trigonal Mg₂VO₃ [P3̄m1], temperature: 300, mass of: Mg, mass: 50.9 / Boltzmann equation in r2SCAN, with Mg's mass set to 50.9 / r²SCAN BTE mode-averaged phonon linewidth normalized by frequency at 300 K with mass substitution on one element: 1.13 % / off-diagonal share of the phonon thermal conductivity at 300 K from r2SCAN Boltzmann transport with one atomic species assigned a different mass: 1.06 % / Γ_4ph/Γ_total of heat-carrying phonons at 300 K (r2SCAN, BTE, mass of one element changed): 4.3 % / mean free path above which phonons carry half of the heat at 300 K (Boltzmann transport equation, r²SCAN, altered mass for one element): 57.2 nm
orthorhombic Gd₃GaO₆ [Cmc2₁], temperature: 300, mass of: Ga, mass: 27.0 / Boltzmann equation in r2SCAN, with Ga's mass set to 27 / r²SCAN BTE mode-averaged phonon linewidth normalized by frequency at 300 K with mass substitution on one element: 2.00 % / off-diagonal share of the phonon thermal conductivity at 300 K from r2SCAN Boltzmann transport with one atomic species assigned a different mass: 7.00 % / Γ_4ph/Γ_total of heat-carrying phonons at 300 K (r2SCAN, BTE, mass of one element changed): 6.0 % / mean free path above which phonons carry half of the heat at 300 K (Boltzmann transport equation, r²SCAN, altered mass for one element): 66.4 nm